Formula, Symmetry, Method, Result
rhombohedral Li2HgSn2F12(01-12) surface, R-3, r2SCAN+rVV10, surface formation energy 0.45 J m⁻²
tetragonal Na2ZnSi2P4, P-4m2, "a learned potential, on slabs that it relaxed and DFT didn't", "Wulff-averaged surface energy from slabs optimized by a machine learning interatomic potential without DFT relaxation 0.52 J m⁻²; surface area share of the dominant form in the equilibrium morphology (slabs relaxed by ML potential, not DFT) 42 %; flatness of the Wulff polyhedron based on surface slabs relaxed only with a machine-learned force field 1.96; Wulff shape elongation (MLIP-relaxed slabs, no DFT relaxation) 1; sphericity of the equilibrium crystal shape from slabs relaxed with a machine-learning potential rather than DFT 0.86"